First-principles data

We ran CCSD(T) with measured sublimation enthalpies on the reaction NiCl2(g) + H2O(g) → Ni(s) + 1/2 O2(g) + 2 HCl(g) and found that its reaction enthalpy at 298 K is 1.33 eV. We ran TASK on a Ga dangling bond (backed by two As and one O) with Si in place of the Ga near the interface of Al2O3 on Ga-terminated GaAs(001) (0.5 Å into the GaAs from interface 2, the lower cation-terminated (001) face of GaAs against Al2O3) (remark: one site in one model; shallow levels aren't counted) and found that its stable charge with the Fermi level at the VBM of GaAs is 1 e and its stable charge with the Fermi level at the CBM of GaAs is 0.00 e. When titanium diffusing along a symmetric Σ3 (112)[1-10] tilt grain boundary in BCC molybdenum is calculated with RPBE (remark: the same calculation in r2SCAN missed its lab check), the migration barrier of the pair of substitutional Ti and a vacancy on Mo sites (along [1-10]) is 1.29 eV and the migration barrier of the pair of substitutional Ti and a vacancy on Mo sites (along [11-1]) is 1.16 eV. When amorphous indium gallium zinc oxide (In:Ga:Zn = 5:1:3 in atomic ratio) with interstitial oxygen (site average) is calculated with HSE06 (remark: a learned potential made the glass; not checked against measurements; it may sooner change its charge at most sites; a lower hop is often missed), the lowest single-hop barrier (charge -2, the spare oxide ion moves on) is 0.99 eV and the lowest single-hop barrier (charge 0, the O-O bond passes to another pair of O) is 1.44 eV. We ran PBEsol on the step along [001] on the (110) surface of WSi2 (C11b structure, unreconstructed, one layer high) (remark: the same calculation in r2SCAN+rVV10 missed its lab check) and found that its step formation energy per length (extrapolated to an isolated step from terraces 4.5 to 11.3 Å wide) is 133.6 meV/Å. We ran harmonic transition-state theory on r2SCAN+rVV10//rev-vdW-DF2 on fluorine transfer from adsorbed SiHF2 to the Si-terminated HfSi(210) surface (b < c < a setting) to form adsorbed SiHF (remark: the same calculation in rev-vdW-DF2 missed its lab check on barriers) and found that its log10 of the forward rate constant in s⁻¹ (200 °C) is 9.2, its log10 of the forward rate constant in s⁻¹ (300 °C) is 9.8, its log10 of the forward rate constant in s⁻¹ (400 °C) is 10.3 and its log10 of the backward rate constant in s⁻¹ (300 °C, per site at unit coverages) is 7.9. We ran r2SCAN+rVV10//rev-vdW-DF2 on the reaction of adsorbed H2O with adsorbed iodine to form adsorbed HI and adsorbed OH on Al/Cu-terminated η2-CuAl(001), with cell axes ordered b < c < a (remark: not checked against measurements) and found that its reaction energy (each species adsorbed separately) is 1.03 eV. When the ligand transfer F* + HfCl4 → Cl* + HfFCl3, which hands Cl to a top Zn atom (originally bonded to 4 F and 1 O) on fluorinated wurtzite ZnO(10-10), with 11.9 F per nm² (1.34 nm² cell) is calculated with r2SCAN+rVV10 (remark: the saddle may be that of another motion; the surface is metastable, as it has a lower form), the zero-point correction to the activation barrier (from the adsorbed state) is -0.01 eV and the zero-point correction to the transition-state energy (relative to the separated reactants) is 0.02 eV. We ran HSE06 on the In_Sn–In_Sn center in rutile SnO2 (P42/mnm) (global-minimum configuration found for each charge state) (remark: not checked against measurements) and found that its relaxation volume (charge -1, Fermi level at the valence band top) is 10.0 Å³ and its relaxation volume (charge -1, Fermi level at the conduction band bottom) is 1.2 Å³. When Ba on Hf's site next to F on O's site in monoclinic HfO2 (P21/c) (charge 0, spin 1/2, on the O site with 3 Hf at a mean 2.08 Å, about C1 symmetry, nucleus: Hf with 8 O at 2.04 to 2.88 Å, 2.16 Å from the atom with the most spin) is calculated with PBEsol on HSE06 geometries (remark: this charge is never the stable one; the isotropic part lacks core polarization), the isotropic ¹⁷⁷Hf hyperfine coupling a is -8.73 MHz and the axial ¹⁷⁷Hf hyperfine coupling b (A∥ = a + 2b) is -0.41 MHz. When the band of the symmetric C-H stretch of CH3 bonded to Si (one mode per cell) at the reacting site after the step SiH3CH3(g) → SiH2CH3* + H* (at two bonded surface atoms (bare Ge and bare Ge)) on otherwise H-passivated (110) surface of Si (cell area 1.3 nm²) is calculated with r2SCAN+rVV10 (remark: not checked against measurements; the product may have lower forms), the infrared intensity (per cell, field normal to the surface) is 1.8 km/mol. We ran PBEsol on HSE06 geometries on the Sr_Zr–V_O center in monoclinic ZrO2 (P21/c) (charge -1, spin 1/2, on the O site with 3 Zr at a mean 2.09 Å, about C1 symmetry, nucleus: Zr with 6 O at 2.00 to 2.28 Å, 3.59 Å from the atom with the most spin) (remark: hardly checked against measurements for such a metal; much of the isotropic part may be the PAW potential's error; the isotropic part is numerically unsure by about 3 MHz; the orbital term is left out, and may be large; the isotropic part lacks core polarization) and found that its isotropic ⁹¹Zr hyperfine coupling a is -68.3 MHz. We ran TASK on r2SCAN geometries on InSb (space group F-43m) doped with 4.5×10²⁰ cm⁻³ S occupying 3.12% of the Sb sublattice (neutral dopants in a periodic supercell, lattice constants fixed at the undoped r2SCAN+rVV10 values, without SOC) (remark: the same calculation in HSE06 missed its lab check; the sampled k-points may miss some valleys) and found that its optical effective mass of the electrons is 0.218 m_e and its unscreened plasma energy is 1.69 eV. When W30Si45C25 in amorphous form (melt-and-quench method) is calculated with PBEsol (remark: some light atoms bonded to each other; a learned potential made the glass), the typical distance from C to the nearest C is 2.78 Å, the typical distance from C to the nearest W is 2.10 Å, the typical distance from C to the nearest Si is 1.92 Å, the typical distance from W to the nearest W is 2.82 Å, the typical distance from W to the nearest Si is 2.50 Å and the typical distance from Si to the nearest Si is 2.45 Å. We ran r2SCAN+rVV10 on WSe2 (P63/mmc) (2H polytype, in shear on (0001) along [2-1-10], other stresses relaxed) and found that its volume change (at 8.8% shear strain) is 1.5 % and its volume change (at 10.5% shear strain) is 1.8 %. When BH2OC(CF3)(CHC(CF3)(O)) adsorbed on the Rh(100) surface is calculated with detailed balance with unit sticking on rev-vdW-DF2 (remark: this method missed its lab check on binding energies; a lower, chelated state may have been missed; some starts fell apart, so it may be short-lived), the log10 of the desorption rate constant in s⁻¹ (200 °C) is -9.6, the log10 of the desorption rate constant in s⁻¹ (300 °C) is -4.7 and the log10 of the desorption rate constant in s⁻¹ (400 °C) is -1.3. When the SnSSe/SnS2 heterobilayer (SnSSe on top, S-Sn-Se from the bottom) with the top layer slid 5/12 of the long cell diagonal from AbC CaB stacking (strain-matched to a common lattice, stacking letters run upward with anion sites capitalized, AbC AbC falls at 1/3) is calculated with r2SCAN+rVV10 (remark: not checked against measurements), the energy relative to AbC AbC stacking is 10.99 meV per unit cell, the interlayer spacing between the facing atomic planes is 3.105 Å and the electrostatic potential step (vacuum above minus below) is 302.4 mV. When an O atom (bonded to 2 Ga and 1 Zn; 3.17 Å from the defect) at an O vacancy (charge 0; the missing O was bonded to 3 Ga; nearest metals Ga at 1.3 Å, Ga at 1.8 Å, Ga at 2.9 Å, Zn at 3.4 Å and Ga at 3.5 Å) in amorphous Ga-Zn oxide (Ga:Zn = 2:1) is calculated with r2SCAN (remark: such values missed their lab check; a learned potential made the glass; includes a lasting rearrangement of the glass), the quadrupole coupling C_Q of ¹⁷O is -3.77 MHz and the field-gradient asymmetry η is 0.70. We ran HSE06 ΔSCF on r2SCAN geometries on the N_P–O_P center in ZB InP (charge -1, atom: In with 1 N at 2.34 Å, 2 P at 2.73 Å and 1 O at 2.91 Å, 2.3 Å from the defect) (remark: such values missed their lab check, which had only other elements; one k-point can split like atoms by about 0.3 eV) and found that its core-level In 3d binding-energy shift (relative to the perfect crystal) is -0.94 eV. We ran r2SCAN on a Zn atom (bonded to 4 O; 3.98 Å from the defect) at interstitial H (charge -1; as a hydroxyl; nearest metals Zn at 2.6 Å, In at 2.8 Å, Ga at 2.8 Å, In at 2.8 Å and Zn at 2.9 Å) in a-In–Ga–Zn–O with cation ratio In:Ga:Zn = 3:1:2 (remark: not checked against measurements; a learned potential made the glass; it may ionize in a larger cell; metals trap two of the electrons, and in HSE06 such forms are almost never as stable as charge +1; without the cell's charged background, about 0.2 eV higher per unit of positive charge; with the core hole its sign may differ) and found that its initial-state Zn 1s binding-energy shift (relative to its element's mean in the defect-free film) is 0.07 eV and its initial-state Zn 1s binding-energy shift (relative to the same atom without the defect) is 0.04 eV. When the reaction Si-Si + H2 → Si-H + H-Si of one molecule with one Si-Si bond in silicon-rich a-SiN:H ([H] = 13 at.%, cell composition Si52N56H16) (single site chosen for a low-energy TS: bond length 2.26 Å, Si under attack bound to 3 N and 1 Si, departing Si bound to 3 N and 1 Si with angles of 96°, 109° and 122° to that bond) is calculated with r2SCAN+rVV10 (remark: not checked against measurements; the glass is a bond-switching model), the energy of the molecule beside the bond before it reacts (relative to the free gas and the empty glass) is -0.15 eV. When one Ar atom in amorphous Ta3N5 (at one cell's lowest site, centred 2.82 Å from the nearest atom of the undisturbed glass, closest contact Ar to N 2.90 Å, at rest) is calculated with r2SCAN+rVV10 (remark: a learned potential made the glass), the harmonic wavenumber of the guest with the glass held still (highest mode) is 160 cm-1, the harmonic wavenumber of the guest with the glass held still (2nd highest mode) is 130 cm-1 and the harmonic wavenumber of the guest with the glass held still (3rd highest mode) is 80 cm-1. We ran ωB97X-D3(BJ) on the gas-phase oxidative addition Mo(EtCp)2 + HCl → MoH(EtCp)2Cl and found that its activation entropy at 298 K and 1 bar (from separated reactants, triplet path) is -146.7 J/(mol K) and its zero-point contribution to the activation enthalpy (from separated reactants, triplet path) is 4.0 kJ/mol. We ran r2SCAN molecular dynamics on one impact of a neutral 25 eV Ar atom on rearranged form of amorphous Al2O3 with F (incident along the normal, aimed at a point 0.1 Å from the middle of the widest gap between the top atoms, on a line that passes 0.39 Å from Al 1.4 Å below the top and 1.55 Å from O 0.9 Å below the top, slab at 0 K, depths below the host's highest atom, negative above it) (remark: one trajectory, not a mean; a learned potential made the glass) and found that its kinetic energy of the slab (at 55.5 fs) is 9.16 eV, its kinetic energy of the slab (at 76.1 fs) is 7.75 eV, its kinetic energy of the slab (at 118.1 fs) is 8.07 eV, its kinetic energy of the slab (at 138.3 fs) is 9.78 eV, its kinetic energy of the slab (at 158 fs) is 9.56 eV and its kinetic energy of the slab (at 199.7 fs) is 8.20 eV.